Computed values

Calculations on CH₃OH* dissociation to CH₂OH* and H* on the Ru(0001) surface at a Cp precoverage of 1.3 nm⁻² (simulation cell of 1.59 nm² in the surface plane) with harmonic transition-state theory on optB88-vdW//rev-vdW-DF2 (remark: the same calculation in rev-vdW-DF2 missed its lab check on clean surfaces' barriers; any barrier to entering the layer is left out) yield a log10 of the reaction probability per collision from the gas (300 °C, if the layer doesn't block it) of -4.1.
Calculations on *Ir(CH₂CHCH₂)(CO)₃ → *Ir(CH₂CCH₂)(CO)₃ + *H on NH*-precovered Ir(211), 7.7 NH* nm⁻² (simulation cell of 1.82 nm² in the surface plane) with harmonic transition-state theory on RPBE//rev-vdW-DF2 (remark: the barrier may be far too high, as the path may not begin at the reactant's lowest pose; may be too fast, as any rise to the separated fragments isn't counted) yield a log10 of the reaction probability per collision from the gas (300 °C, if the layer doesn't block it) of -9.1.
Calculations on the reaction MoCp(CO)2(NO)* → MoCp(CO)(NO)* + CO* on Mo(110) precovered with 9.1 CO per nm² (simulation cell of 1.75 nm² in the surface plane) with harmonic transition-state theory on RPBE//rev-vdW-DF2 (remark: the barrier may be too high, as the path starts above the reactants' lowest state; any barrier to entering the layer is left out; may be too fast, as any rise to the separated fragments isn't counted) yield a log10 of the reaction probability per collision from the gas (300 °C, if the layer doesn't block it) of -10.8.
Calculations on RuCl₂(CO)₃(a) → RuCl₂(CO)₂(a) + CO(a) on Al-terminated RuAl(100) with 5.6 adsorbed CH₃ per nm² (simulation cell of 1.07 nm² in the surface plane) with harmonic transition-state theory on optB88-vdW//rev-vdW-DF2 (remark: the same calculation in rev-vdW-DF2 missed its lab check on clean surfaces' barriers; the layer rearranges into a higher form than its reference, and a lower one may exist; any barrier to entering the layer is left out; may be too fast, as any rise to the separated fragments isn't counted) yield a log10 of the reaction probability per collision from the gas (300 °C, if the layer doesn't block it) of 0.0.
With harmonic transition-state theory on RPBE//rev-vdW-DF2, we obtain for the reaction Cu(P(CH3)3)(acac)* → Cu(P(CH3)3)* + acac* on Al-terminated θ-CuAl2(001) precovered with 15.9 Al per nm² (1.83 nm² cell, acac: acetylacetonate) (remark: the saddle has no imaginary mode on a rigid slab; may be too fast, as any rise to the separated fragments isn't counted) a log10 of the reaction probability per collision from the gas (300 °C) of -0.8.
Calculations on the reaction Al(N(CH3)2)3* → Al(N(CH3)2)2* + N(CH3)2* on Al/Ni-terminated NiAl(110) precovered with 1.2 iPr-amd per nm² (1.64 nm² cell, iPr-amd: N,N'-diisopropylacetamidinate) with harmonic transition-state theory on rev-vdW-DF2 (remark: this method missed its lab check on clean surfaces' barriers; any barrier to entering the layer is left out; may be too fast, as any rise to the separated fragments isn't counted) yield a log10 of the reaction probability per collision from the gas (300 °C, if the layer doesn't block it) of -0.5.
With harmonic transition-state theory on rev-vdW-DF2, we obtain for the reaction Al(N(CH3)2)3* → Al(N(CH3)2)2* + N(CH3)2* on Al/Sc-terminated Al3Sc(111) precovered with 2.0 acac per nm² (2.03 nm² cell, acac: acetylacetonate) (remark: this method missed its lab check on clean surfaces' barriers; may be too fast, as any rise to the separated fragments isn't counted) a log10 of the reaction probability per collision from the gas (300 °C, if the layer doesn't block it) of 0.0.
Calculations on the reaction SiH3Cl* → SiH2Cl* + H* on Si-terminated MnP-type RhSi(011) (axes b < a < c) precovered with 4.4 PF3 per nm² (1.58 nm² cell) with harmonic transition-state theory on r2SCAN+rVV10//rev-vdW-DF2 (remark: the same calculation in rev-vdW-DF2 missed its lab check on clean surfaces' barriers; any barrier to entering the layer is left out) yield a log10 of the reaction probability per collision from the gas (300 °C, if the layer doesn't block it) of -1.2.
With harmonic transition-state theory on rev-vdW-DF2, we obtain for the reaction Rh(C2H4)2(Cp)* → Rh(C2H4)2* + (Cp)* on Rh(211) precovered with 7.3 CO per nm² (simulation cell of 1.78 nm² in the surface plane) (remark: this method missed its lab check on clean surfaces' barriers; only an estimate, as no saddle converged; may be too fast, as any rise to the separated fragments isn't counted) a log10 of the reaction probability per collision from the gas (300 °C, if the layer doesn't block it) of 0.0.
Calculations on the reaction Ti(N(CH3)2)3(Cp)* → Ti(cyclo[CCHCHCHCH])(N(CH3)2)3* + H* on Si/Ti-terminated C54-TiSi2(131) (axes a < b < c) with harmonic transition-state theory on r2SCAN+rVV10//rev-vdW-DF2 (remark: the same calculation in rev-vdW-DF2 missed its lab check on barriers; the barrier may be too low, as DFT didn't follow the whole path) yield a log10 of the reaction probability per collision from the gas (300 °C) of 0.0.
Calculations on the reaction Co(iPr-dad)2* → Co(CH3CH(CH3)NCHCNCH(CH3)CH3)(iPr-dad)* + H* on Co/Si-terminated CoSi(100) precovered with 0.6 iPr-dad per nm² (1.56 nm² cell, iPr-dad: 1,4-diisopropyl-1,4-diazabutadiene) with harmonic transition-state theory on optB88-vdW//rev-vdW-DF2 (remark: the same calculation in rev-vdW-DF2 missed its lab check on clean surfaces' barriers; any barrier to entering the layer is left out; may be too fast, as any rise to the separated fragments isn't counted) yield a log10 of the reaction probability per collision from the gas (300 °C, if the layer doesn't block it) of 0.0.
With harmonic transition-state theory on rev-vdW-DF2, we obtain for the MoF₅* → MoF₄* + F* elementary reaction on Si-terminated Mo₃Si ((110) facet) with an F precoverage of 14.8 per nm² (simulation cell of 1.35 nm² in the surface plane) (remark: this method missed its lab check on clean surfaces' barriers; the layer has a lower arrangement that the search missed; the surface itself rearranges; the layer rearranges into a higher form than its reference, and a lower one may exist; may include a further rebuilding of the surface; only an estimate, as no saddle converged; may be too fast, as any rise to the separated fragments isn't counted) a log10 of the reaction probability per collision from the gas (300 °C, if the layer doesn't block it) of -13.9.